Computed values

At the PBEsol ΔSCF on r2SCAN+rVV10 geometries level, a surface Hf atom (bonded to 5 O and F, and to F of the adsorbate; 3.2 Å below the adsorbate-free surface's top heavy atom) beside reacted ClF3 (split into ClF2 (on Hf) and F (on Hf)) on amorphous HfO2 surface with F at an areal density of 6.7 atoms/nm² (coverage 0.84 × 10¹⁴ cm⁻²) (remark: its lab check passed, but had no case like this; one small patch, and a learned potential made the glass; the surface is metastable, as it has a lower form; its calibration, in a metal, may not carry over; other products may be lower; less sure for a transition metal in a compound) shows an EB(Hf 4f7/2) (adsorbate-free surface E_vac = 0, calibrated to one experimental line) of 22.14 eV.